* Y3CuAl3Ge2 [P31m], neutral Y vacancy, 27-atom cell, from the pure elements: PBEsol E$_{f}$ 3.20 eV
* Ca$_{2}$RhPdSn$_{4}$ [#38], point defect $\mathrm{Ca_{Rh}}^{0}$, 32-atom host supercell, chemical potentials taken from the elemental phases: r2SCAN E$_{f}$ 2.17 eV
* Y$_{3}$Au$_{2}$Ag [#123], point defect $\mathrm{V_{Y}}^{0}$ (14-fold site), 24-atom host supercell, chemical potentials taken from the elemental phases: SevenNet-0 (machine-learned potential) E$_{f}$ 1.56 eV
* Zr$_{5}$Ti$_{3}$N$_{4}$ [#25], point defect $\mathrm{O_{i}}^{0}$, 36-atom host supercell, chemical potentials taken from the elemental phases: PBEsol E$_{f}$ -4.86 eV
* Li$_{2}$ClBr [#115], point defect $\mathrm{Br_{Cl}}^{0}$, 32-atom host supercell, chemical potentials taken from the elemental phases: PBEsol+D3(BJ) (remark: doubtful: it includes the strain energy of another functional's geometry) E$_{f}$ 0.33 eV
* Sr3PtIn3Sn2 [P31m], neutral Sn-on-In antisite, 27-atom cell, from the pure elements: r²SCAN-L (remark: doubtful: it includes the strain energy of another functional's geometry) E$_{f}$ 0.08 eV
* Ba$_{3}$MgLa$_{3}$Se$_{8}$ [#166], point defect $\mathrm{Mg_{Se}}^{0}$ (5-fold site), 30-atom host supercell, chemical potentials taken from the elemental phases: HSE06 (remark: doubtful: it includes the strain energy of another functional's geometry) E$_{f}$ 5.65 eV
* WTi$_{7}$Si$_{5}$Ge$_{3}$ [#6], point defect $\mathrm{V_{Ge}}^{0}$ (next to 2 Ge, 2 Si, 7 Ti and 1 W), 32-atom host supercell, chemical potentials taken from the elemental phases: PET-OMat-S (machine-learned potential) E$_{f}$ 1.67 eV
* Pr3Tl [Pm-3m], neutral Tl vacancy, 32-atom cell, Tl-rich: SevenNet-0 (machine-learned potential) E$_{f}$ 1.57 eV
* Pb$_{2}$Sn$_{2}$SeTe$_{3}$ [#166], point defect $\mathrm{V_{Se}}^{0}$, 32-atom host supercell, chemical potentials taken from the elemental phases: PET-MAD-S 1.6 (machine-learned potential) E$_{f}$ 2.17 eV
* Al$_{4}$GeSiO$_{10}$ [#38], point defect $\mathrm{V_{O}}^{0}$ (site 5 of 6), 48-atom host supercell, chemical potentials taken from the elemental phases: HSE06 E$_{f}$ 5.01 eV
* Sn$_{2}$PtSe$_{6}$ [#162], point defect $\mathrm{Pt_{Sn}}^{0}$, 27-atom host supercell, chemical potentials taken from the elemental phases: SevenNet-l3i5 (machine-learned potential) (remark: doubtful: it includes the strain energy of another functional's geometry) E$_{f}$ -0.32 eV
* InGa$_{7}$P$_{2}$As$_{6}$ [#35], point defect $\mathrm{As_{Ga}}^{0}$ (site 1 of 5), 32-atom host supercell, chemical potentials taken from the elemental phases: PET-OMAD-S (machine-learned potential) E$_{f}$ 1.84 eV
* In$_{3}$AlAs$_{4}$ [#156], point defect $\mathrm{In_{Al}}^{0}$, 32-atom host supercell, chemical potentials taken from the elemental phases: r²SCAN+rVV10 E$_{f}$ 0.32 eV
* HgIn2S4 [I41/amd], neutral In vacancy, 28-atom cell, from the pure elements: PBEsol+D3(BJ) (remark: doubtful: it includes the strain energy of another functional's geometry) E$_{f}$ 5.80 eV
* Ca$_{2}$Rh$_{3}$AlSi$_{4}$ [#115], point defect $\mathrm{V_{Ca}}^{0}$, 30-atom host supercell, chemical potentials taken from the elemental phases: HSE06 (remark: doubtful: it includes the strain energy of another functional's geometry) E$_{f}$ 3.60 eV
* Y$_{2}$Sc$_{5}$InN$_{8}$ [#123], point defect $\mathrm{V_{Y}}^{0}$ (site 2 of 2), 32-atom host supercell, chemical potentials taken from the elemental phases: r²SCAN+D3(BJ)-ATM E$_{f}$ 9.79 eV
* Y$_{6}$GeP$_{2}$Se$_{3}$ [#2], point defect $\mathrm{V_{P}}^{0}$, 36-atom host supercell, chemical potentials taken from the elemental phases: PBEsol (remark: doubtful: it relaxed to a cell whose proportions differ from the given one's by over 8%) E$_{f}$ 3.93 eV
* Hf$_{2}$ZrPd$_{9}$ [#123], point defect $\mathrm{V_{Pd}}^{0}$ (site 2 of 4), 24-atom host supercell, chemical potentials taken from the elemental phases: PBEsol E$_{f}$ 2.49 eV
* Cd$_{2}$OS [#36], point defect $\mathrm{V_{Cd}}^{0}$ (4-fold site), 32-atom host supercell, chemical potentials taken from the elemental phases: PBEsol+D3(BJ) (remark: doubtful: it includes the strain energy of another functional's geometry) E$_{f}$ 4.11 eV
* Cd$_{3}$HgZn$_{2}$Te$_{6}$ [#6], point defect $\mathrm{V_{Zn}}^{0}$ (site 2 of 2), 24-atom host supercell, chemical potentials taken from the elemental phases: mBEEF (remark: doubtful: it includes the strain energy of another functional's geometry) E$_{f}$ 2.54 eV
* CdHg6Te7 [R3m], neutral Hg interstitial, 42-atom cell, from the pure elements: r2SCAN (remark: doubtful: it includes the strain energy of another functional's geometry) E$_{f}$ 1.66 eV
* Sc2Cu3Al [P63/mmc], neutral Al vacancy, 36-atom cell, from the pure elements: BEEF-vdW (remark: doubtful: it includes the strain energy of another functional's geometry) E$_{f}$ 2.30 eV
* Hf$_{6}$NiTe$_{2}$ [#157], point defect $\mathrm{Ni_{Hf}}^{0}$ (14-fold site), 27-atom host supercell, chemical potentials taken from the elemental phases: PBEsol E$_{f}$ 0.91 eV